Simulation summary

HgZnSeTe(11-20) slab (P3m1), t_film = 8.6 Å
functional: r2SCAN
E_surf: 0.20 J/m2

Ta2O5(010) slab (Pmmn), t_film = 13.1 Å
functional: PBE
E_surf: 0.60 J/m2